At the optB88-vdW level, YZrInGa (P4mm) (remark: doubtful: it includes the strain energy of another functional's geometry) shows a formation energy from the elements of -0.45 eV/atom.

According to DFT-PBEsol, CaBi2ZrO6 (R-3) has a formation energy from the elements of -2.26 eV/atom.

At the DFT-r2SCAN level, La$_{2}$AlInO$_{6}$ (P2$_{1}$/c) shows a formation energy from the elements of -3.17 eV/atom.

According to DFT-HSE06, Pb$_{3}$ZnS$_{3}$Te (R3m) has a formation energy from the elements of -0.50 eV/atom.

At the DFT-PBEsol level, W$_{2}$Ga (I4/mcm) shows a formation energy from the elements of 0.23 eV/atom.

According to r2SCAN+rVV10, Hf2Zr2VMoNi2 (I4mm) (remark: doubtful: it includes the strain energy of another functional's geometry) has a formation energy from the elements of -0.22 eV/atom.

At the MS-PBEl level, TaRhCo (P6$_{3}$/mmc) shows a formation energy from the elements of -0.38 eV/atom.

At the DFT-HSE06 level, Ti2SSeTe2 (Pm) (remark: doubtful: it includes the strain energy of another functional's geometry) shows a formation energy from the elements of -1.11 eV/atom.

At the DFT-PBEsol level, Ti$_{4}$FeS$_{4}$ (I4/m) shows a formation energy from the elements of -1.35 eV/atom.

At the DFT (LDA) level, SnSi5As8 (Pm) shows a formation energy from the elements of 0.15 eV/atom.

According to DFT-r2SCAN, Ca$_{2}$IrB (R3m) has a formation energy from the elements of -0.46 eV/atom.

At the r2SCAN+SOC level, K2NaLuF6 (I4/m) shows a formation energy from the elements of -3.56 eV/atom.